Simulation summary

Crystal; Symmetry; Case; Functional; Result
GeS; -; two-dimensional (2D) nanosheet; r²SCAN+rVV10; E_vac − E_VBM 4.70 eV
Y3AlN4; C2/m; -; GGA-PBE; average Y-site bond length (6 nearest neighbors) 2.404 Å